Calculated properties

Crystal, Space group, Functional, Result
AuAsSe, Pca21, r2SCAN+rVV10, "rms displacement at 298 K (Au, a) 0.156 Å; rms displacement at 298 K (Au, b) 0.084 Å; rms displacement at 298 K (Au, c) 0.083 Å; rms displacement at 298 K (As, a) 0.131 Å; rms displacement at 298 K (As, b) 0.094 Å; rms displacement at 298 K (As, c) 0.099 Å"
Ce2(CN2)N2, P-3m1, r2SCAN, "rms displacement at 298 K (Ce, c) 0.067 Å; rms displacement at 298 K (Ce, perpendicular to c) 0.070 Å; rms displacement at 298 K (C, c) 0.080 Å; rms displacement at 298 K (C, perpendicular to c) 0.096 Å; rms displacement at 298 K (N, c) 0.084 Å; rms displacement at 298 K (N, perpendicular to c) 0.103 Å"